{"compound": "Ag2In3Ga9", "space_group": "Immm", "method": "DFT-r2SCAN", "interband imaginary permittivity ε″ at 0.5 eV": 179, "interband imaginary permittivity ε″ at 0.75 eV": 114, "interband imaginary permittivity ε″ at 1 eV": 84, "interband imaginary permittivity ε″ at 1.25 eV": 70, "interband imaginary permittivity ε″ at 1.5 eV": 57, "interband imaginary permittivity ε″ at 2 eV": 30}
{"compound": "MnRh3In2", "space_group": "P-3m1", "method": "DFT-r2SCAN", "interband imaginary permittivity ε″ at 3 eV": 12, "interband imaginary permittivity ε″ at 5 eV": 7.6}